Computed values

At the HSE06 level, orthorhombic ordered Ba₀.₅Ca₀.₅BiO₂I (space group Amm2) (remark: doubtful: two programs disagree under PBEsol) shows an average distance between Ba and its 4 nearest neighbours of 2.637 Å.

At the PBEsol level, monoclinic barium platinum iodide Ba₂PtI (space group P2₁/m) shows an average distance between Ba and its 4 nearest neighbours of 3.265 Å.

At the r2SCAN level, orthorhombic ordered Ba₀.₅Sr₀.₅SbO₂Cl (space group Amm2) shows an average distance between Ba and its 4 nearest neighbours of 2.708 Å.